DFT results

crystal & symmetry & theory & volume [Å³/atom] \\
\hline
LaCo₂AsN & Cmcm & GGA-PBEsol & 14 \\